Simulation summary

Compound & Method & Remark & Distance to the nearest V atom (at the easiest hop's saddle) [Å] & Height above the clean surface's outermost atom (at the easiest hop's saddle) [Å] & Bader charge (at the easiest hop's saddle) [e] & Magnitude of its Hirshfeld spin moment (at the easiest hop's saddle) [μB] \\
\hline
a single V adatom on V(110) & PBEsol & functionals disagree on its spin & 2.23 & 1.70 & 0.05 & 1.68 \\